First-principles data

transition-state theory on r²SCAN+rVV10 (no better than guessing on published processes) gives the initial uptake of MoCl5 after the inhibitor acetylacetone (enol) (100 Pa; a full layer wherever it stays) on clean Mo(110) compared with amorphous SiO₂ with an OH density of 4.1 nm⁻² (at 10 Pa precursor) (remark: this method missed its lab check on sticking probabilities; first steps on ideal surfaces, not a film's selectivity; one patch of a glass that a learned potential made; the slab has a lower form; this approach missed its lab check on selectivity; uptake on Mo(110) is rough; uptake on SiO2 may be too low) a base-10 logarithm of the uptake rate on Mo(110) relative to SiO₂ at 250 °C of 1.0.